compound	space group	case	method	mean density of states in a window of roughly ±0.4 eV centred on EF [states/eV per atom]	total spin magnetic moment of the cell [μ_B]	max. atomic spin moment ms [μ_B]
tetragonal Ti3CrN4	P4/mmm	C_N defect (next to 1 Cr and 5 Ti), 1 out of 16	GGA-PBEsol	0.425	0.051	2.167